| Formula | Space group | System | Method | Result |
|---|---|---|---|---|
| SnZrS2Te2 | C2/m, No. 12 | - | BEEF-vdW | density of electronic states g(E) within roughly 0.4 eV on either side of the Fermi level 0.272 states/eV per atom |
| Mg-Hf-Rh-Ga compound MgHfRhGa | F-43m, No. 216 | Zn_Ga, 1/8 substitution | HSE06 | substitutional energy 0.35 eV |